SrAg5 (P6/mmm): calculated and measured properties

Density. Calculations give 7.77 g/cm³ with PBE, 8.02 g/cm³ with r2SCAN, 8.19 g/cm³ with r2SCAN+rVV10 and 8.323 g/cm³ with PBEsol. Experiment gives 8.16 g/cm³ (hexagonal).